Calculated properties

Task: estimate the DFT (PBEsol) result for Lu-doped antipolar orthorhombic Pbca HfO2 with 6.25% Lu on the cation sites and 1.56% charge-compensating O vacancies on the O sites (epitaxially strained to the (111) plane of the polar phase at 0% biaxial strain, in its own lowest-energy orientation, single Hf30Lu2O63 SQS) (remark: not checked against measurements).
Answer: ΔE relative to the polar Pca2_1 film -12.6 meV per formula unit

Q: What does ωB97X-D3(BJ) give for gaseous SnCl3(hfac) (name: trichloro(hexafluoroacetylacetonato)tin)?
A: The shortest central atom–ligand distance d(Sn–Cl) is 2.284 angstrom, the longest center-to-ligand Sn–Cl distance is 2.301 angstrom, the shortest central atom–ligand distance d(Sn–O) is 2.056 angstrom, the longest center-to-ligand Sn–O distance is 2.199 angstrom, the smallest angle between two Sn–Cl bonds at the same Sn atom is 101 ° and the max. bond angle Cl-Sn-Cl is 123 °.

Task: estimate the r2SCAN molecular dynamics result for the recoil ejection of CuI from the surface of I/Cu(111) at a coverage of 1.5 atoms/nm² (recoil of 5.343 eV along the outward normal given to the entire CuI group with the ligands it shares with neighbours, 9 Cu–Cu and 2 I–Cu surface bonds, Cu 2.22 Å beneath the top atom, cell area 0.66 nm², 0 K, one trajectory).
Answer: net rise of the CuI over the first 23.72 fs 0.540 angstrom, net rise of the CuI over the first 48.87 fs 1.07 angstrom, net rise of the CuI over the first 75.71 fs 1.57 angstrom, net rise of the CuI over the first 105.79 fs 2.06 angstrom, net rise of the CuI over the first 141.14 fs 2.54 angstrom and net rise of the CuI over the first 188.97 fs 3.06 angstrom

Q: What does rev-vdW-DF2 give for the reaction 3 MoO2Br2(g) + 8 HCOOH(g) → Mo(s) + 2 MoOBr3(g) + 8 CO2(g) + 4 H2(g) + 4 H2O(g) (remark: this method missed its lab check, putting depositions too far uphill)?
A: The ZPE-uncorrected reaction energy (electronic energies only) is 0.64 eV, the reaction free energy at 200 °C with each gas at 1 bar is -4.22 eV, the reaction free energy at 300 °C with each gas at 1 bar is -5.07 eV and the reaction free energy at 400 °C with each gas at 1 bar is -5.94 eV.